DFT results

DFT-r2SCAN gives orthorhombic lanthanum yttrium oxide (space group Pnma) a density of 6.00 g/cm³, an energy above competing phases of 16 meV/atom and a cohesive energy of 7.07 eV/atom.